DFT results

layer of CO adsorbed on the scandium/silicon-terminated (010) facet of ScSi (indexed with c < a < b), periodic surface cell of 1.16 square nanometres by RPBE//rev-vdW-DF2 (remark: not checked against measurements; the surface itself rearranges; the program warned about an electronic state) => E_ads per adsorbate at 13.8 nm⁻² (average, negative = bound) -0.30 eV
CH3 on Ir(111), periodic surface cell of 1.03 square nanometres by optB88-vdW//rev-vdW-DF2 (remark: a forced packing, past saturation) => E_ads per adsorbate at 11.6 nm⁻² (average, negative = bound) -1.48 eV